DFT results

monoclinic ordered PbSn0.5Ge0.5Cl4 [P2/m, monoclinic] by SCAN (remark: doubtful: it includes the strain energy of another functional's geometry) → enthalpy of mixing ΔH_mix from the R-3m end members PbSnCl4 and PbGeCl4 2.556 meV atom⁻¹